DFT results

When a (101̄0)-oriented surface of 2H-carborundum (H-terminated 5.3 Å slab) is calculated with PBEsol, the nucleus-to-nucleus film thickness excluding hydrogen atoms is 3.505 Å and the closest contact distance among atoms other than hydrogen is 1.873 Å.

When a (001)-oriented surface of orthorhombic SiGe in Pmma, #51 (H-terminated 11.1 Å slab) is calculated with PBEsol, the nucleus-to-nucleus film thickness excluding hydrogen atoms is 9.578 Å and the closest contact distance among atoms other than hydrogen is 2.368 Å.

When a (101̄0)-oriented surface of hexagonal Ge₃Si in P6₃mc, #186 (H-terminated 3.4 Å slab) is calculated with PBEsol, the nucleus-to-nucleus film thickness excluding hydrogen atoms is 2.250 Å and the closest contact distance among atoms other than hydrogen is 2.380 Å.